Simulation summary

Calculations on tetragonal intermetallic Fe₂CuAl₃ in P4/mmm, tetragonal with PBEsol yield a density of states N(E) averaged over approximately E_F ± 0.4 eV of 0.869 states/eV per atom, a spin polarization around the Fermi energy of -10.15 % and a highest spin moment of any atom of 0.124 μB.
Calculations on the Ba(K) defect in tetragonal KBrF₄ in I4/mcm, tetragonal (1-in-4 replacement) with PBEsol+D3(BJ) yield a total spin magnetic moment of the cell of 1 μB and a highest spin moment of any atom of 0.260 μB.